compound & symmetry & case & functional & remark & result \\
\hline
tetragonal Ni3ZnAl2 & No. 123 & - & PBEsol & - & density of states N(E) averaged over approximately E_F ± 0.2 eV 0.473 states/eV per atom; G_H 64.20 GPa; Hill Young's modulus E_H 171.3 GPa; C11 202.7 GPa; C12 159.6 GPa; C13 155.7 GPa \\
monoclinic Co2Fe3 & No. 12 & - & r2SCAN & - & mean atomic volume 11.4 Å3/atom \\
tetragonal Nb2AlSb3 & No. 115 & - & MACE-MPA-0 (machine-learned potential) & - & bulk modulus K 147 GPa \\
hexagonal MoPt3 & No. 194 & - & LDA & doubtful: it includes the strain energy of another functional's geometry & formation enthalpy -0.26 eV atom⁻¹ \\
Fe2NiTe3 & R-3c & - & HSE06 & - & calculated band-gap energy 0.00 eV \\
hexagonal TiSi2C3 & No. 186 & - & HSE06 & - & calculated band-gap energy 1.85 eV \\
TaNiGa & F-43m & -1% biaxial strain in the (001) plane & MS-PBEl & - & strain-induced change in total energy 3.597 meV per atom; average of the two in-plane principal stresses (tension taken as positive) -3.551 GPa \\
trigonal Sn2SSeTe2 & No. 156 & +2% equibiaxial strain in (0001), other strain components zero & r2SCAN+D3(BJ) & - & nearest-neighbor distance averaged over all atoms 2.800 angstrom; shortest bond length from S to its first coordination sphere 2.702 angstrom; d_max from S to its first coordination shell 2.702 angstrom \\